DFT results

HSE03 run on orthorhombic CuAl [Pmmm], same cell size and shape as PtAl finished: calculated band gap = 0.00 eV [experimental value: unstrained CuAl (C2/m): band gap = 0 eV (metallic, no gap)]
HSE06 hybrid DFT run on tetragonal Ba₄SbBiO [I4mm] finished: calculated band gap = 1.17 eV
DFT (PBEsol) run on monoclinic ordered Cs₀.₅Rb₀.₅KAuSb [Pm], -1.5% (001) biaxial strain, out-of-plane dimension fixed finished: calculated band gap = 1.02 eV
HISS run on orthorhombic MoRu₃ [Pmm2] finished: calculated band gap = 0.00 eV
MS-B86bl run on hexagonal AuAg₄In₃ [P-6m2] finished: calculated band gap = 0.00 eV
HISS run on orthorhombic Sc₂ZrGa [Pmm2] finished: calculated band gap = 0.00 eV
HSE06 hybrid DFT run on rhombohedral Sr₂RhGa [R3m] finished: calculated band gap = 0.00 eV
HISS run on tetragonal LaPtIn₃ [I4mm], biaxial ε∥ = +1%, (001) plane finished: calculated band gap = 0.00 eV
DFT (PBEsol) run on tetragonal ordered Mg₀.₅Zn₀.₅BeS₂ [P-42m] finished: calculated band gap = 3.05 eV
r²SCAN+D4 run on AlIn3S4Se2 [Cm] finished: calculated band gap = 2.22 eV
GLLB-SC run on CaF2 [P-62m] finished: calculated band gap = 12.76 eV [experimental value: CaF2 (Fm-3m): band gap = 12.0 eV (298 K)]
HSE06 hybrid DFT run on orthorhombic HfO₂ [Pca2₁], -3% uniaxial deformation along [001] finished: calculated band gap = 6.14 eV [experimental value: HfO2 (phase not stated): band gap = 6.0 eV (gate oxide)]